Simulation summary

| Formula | Space group | Case | Functional | Remark | Result | expt. |
|---|---|---|---|---|---|---|
| cubic Mo<sub>5</sub>Nb<sub>3</sub> | Im-3m, no. 229 | Zr at the Nb position, 1 in 12 | HSE06 | - | substitutional energy 0.60 eV | - |
| monoclinic YNaPO<sub>4</sub>F | C2/m, no. 12 | Hf at the Y position, 1 in 4 | vdW-DF-cx | - | calculated largest gap near E<sub>F</sub> 5.237 eV; calculated energy gap between occupied and unoccupied states 0.236 eV | - |
| tetragonal Cu<sub>3</sub>FeZr<sub>4</sub> | P4/mmm, no. 123 | - | EAM (force field) | - | second-order elastic constant C<sub>44</sub> 73.62 GPa; isotropic Poisson ratio (VRH) 0.333; longitudinal wave speed c<sub>L</sub> in a polycrystal 4.734 km/s; polycrystalline transverse sound velocity 2.368 km/s; elastic-constant Debye temperature T<sub>D</sub> 313.4 K | - |
| cubic Ga<sub>2</sub>Ti<sub>6</sub>C | Fm-3m, no. 225 | (111) surface, 4.7 Å film | HISS | - | electronic density of states near the Fermi level (within about 0.2 eV) 0.119 states/eV per atom; degree of spin polarisation around E<sub>F</sub> 61.43 %; max. atomic spin moment m<sub>s</sub> 0.985 Bohr magnetons | - |
| cubic NbBaO<sub>3</sub> | - | Gd at the Nb position, 1 in 7 | MACE-MPA-0 (machine-learned potential) | - | substitutional energy -1.98 eV | - |
| Ga5N4As | R3m | neutral N vacancy (site 4 of 4), 30-atom cell | PBEsol | doubtful: it relaxed to a cell whose proportions differ from the given one's by over 8% | electronic density of states near the Fermi level (within about 0.4 eV) 0.215 states/eV per atom | - |
| L12 TiAl3 | Pm-3m | Ge substituting for Al, 1 in 24 | BLYP | doubtful: it includes the strain energy of another functional's geometry | substitutional energy 0.96 eV | - |
| monoclinic Zn<sub>2</sub>Pb<sub>3</sub>S<sub>5</sub> | C2/m, no. 12 | neutral H interstitial, 30-atom cell, from the pure elements | optPBE-vdW | doubtful: it includes the strain energy of another functional's geometry | formation energy 1.03 eV | - |
| Cs<sub>2</sub>HOCl | - | (010)-oriented film, about 9 Å thick (on the ordered crystal's own axes), with Tl for the outermost Cs | r²SCAN | - | ionisation energy 4.84 eV | - |
| chalcopyrite CdSiAs2 | I-42d | - | r²SCAN | - | calculated bandgap 1.08 eV | band gap = 1.6 eV (chalcopyrite, 298 K) |
| tetragonal SnPd<sub>8</sub> | I4/mmm, no. 139 | (110) surface, 11.7 Å film | PBEsol | - | surface energy per unit area 1.86 J m⁻² | - |
| tetragonal Hg<sub>4</sub>CdSSe<sub>4</sub> | I-4m2, no. 119 | (100) surface, 8.6 Å film | vdW-DF2 | doubtful: it includes the strain energy of another functional's geometry | surface energy per unit area 0.22 J m⁻² | - |
| Ni7Au2 | P-31m | neutral Au vacancy, 27-atom cell | r²SCAN | - | electronic density of states near the Fermi level (within about 0.4 eV) 1.017 states/eV per atom; degree of spin polarisation around E<sub>F</sub> -68.84 %; max. atomic spin moment m<sub>s</sub> 0.927 Bohr magnetons | - |
| Mo<sub>2</sub>WNb<sub>3</sub> | - | (001)-oriented film, about 14 Å thick ({110} on the underlying cubic axes), with Ta for the outermost Mo | PBEsol | - | work function 4.73 eV | - |
| tetragonal RuBaPF | P4/nmm, no. 129 | (100) surface, 10.2 Å film | r²SCAN | - | electronic density of states near the Fermi level (within about 0.2 eV) 0.242 states/eV per atom | - |
| cubic InAgFr<sub>2</sub>Cl<sub>6</sub> | Fm-3m, no. 225 | Pb at the In position, 1 in 4 | r²SCAN | - | lattice parameter along the a axis 10.64 Å; ⟨d⟩ from the doped site to its 6 NNs 2.773 Å; relative change in volume per atom 1.779 % | - |
| tetragonal CsBrF | I4/mmm, no. 139 | - | SevenNet-l3i5 (machine-learned potential) | - | volume 33.0 Å3/atom | - |
| monoclinic Pt<sub>12</sub>SiGe<sub>3</sub> | Cm, no. 8 | - | MS-PBEl | doubtful: it includes the strain energy of another functional's geometry | E<sub>f</sub> -0.38 eV/atom | - |
| rhombohedral Y<sub>3</sub>MgO | R-3m, no. 166 | Pb at the Mg position, 1 in 7 | OFR2 | doubtful: it includes the strain energy of another functional's geometry | substitutional energy -1.39 eV | - |
| monoclinic V<sub>2</sub>Ti<sub>5</sub>HfN<sub>4</sub> | Pm, no. 6 | neutral Ti vacancy (site 3 of 5), 36-atom cell, from the pure elements | SCAN+rVV10 | doubtful: it includes the strain energy of another functional's geometry | formation energy 3.95 eV | - |
| rhombohedral BiInCs<sub>2</sub>I<sub>6</sub> | R3, no. 146 | - | r²SCAN | doubtful | volume 49.4 Å3/atom | - |
| tetragonal CuPd<sub>2</sub>Mg | P4/mmm, no. 123 | Zn at the Pd position, 1 in 16 | PBEsol | - | substitutional energy 0.12 eV | - |
| monoclinic Pt<sub>8</sub>LaCa<sub>3</sub> | Cm, no. 8 | - | r2SCAN+SOC | - | electronic density of states near the Fermi level (within about 0.4 eV) 0.566 states/eV per atom | - |
| BaSr | - | (10-10) film, about 11 Å thick, with Eu for the outermost Ba | rMS-RPBEl | - | net magnetic moment μ 1.37 Bohr magnetons per atom | - |
| orthorhombic Hf<sub>2</sub>O | Pnnm, no. 58 | Cl at the O position, 1 in 8 | PBEsol | - | electronic density of states near the Fermi level (within about 0.4 eV) 0.363 states/eV per atom | - |
| rhombohedral PbRu<sub>17</sub>B<sub>18</sub> | R3m, no. 160 | - | WC | - | electronic density of states near the Fermi level (within about 0.4 eV) 0.329 states/eV per atom | - |
| orthorhombic NiRu<sub>6</sub>Ta<sub>5</sub> | Immm, no. 71 | neutral antisite Ni on the Ru sublattice (next to 1 Ni, 5 Ru and 7 Ta), 24-atom cell | r²SCAN | - | average outward relaxation of the first-neighbor shell around the defect -0.027 Å; maximum host-atom displacement 0.114 Å | - |
| cubic ReYbBa<sub>2</sub>O<sub>6</sub> | Fm-3m, no. 225 | - | r²SCAN | - | lattice parameter along the a axis 8.336 Å | - |
| tetragonal YLaSbO<sub>2</sub> | I4mm, no. 107 | neutral Sb vacancy, 25-atom cell | rev-vdW-DF2 | doubtful: the cell's symmetry or starting geometry may have kept it from a lower structure | electronic density of states near the Fermi level (within about 0.4 eV) 0.210 states/eV per atom | - |
| chalcopyrite CGSe | - | Be at the Ga position, 1 in 10 | PBEsol | - | substitutional energy -0.01 eV | - |
| orthorhombic PtGeTe | Pca2<sub>1</sub>, no. 29 | - | HSE06 | - | calculated largest gap near E<sub>F</sub> 0.327 eV; calculated energy gap between occupied and unoccupied states 0.327 eV | - |
| Au3VSe4 | P-43m | S substituting for Se, 1 in 16 | r2SCAN+D3(BJ)-ATM | - | substitutional energy -0.20 eV | - |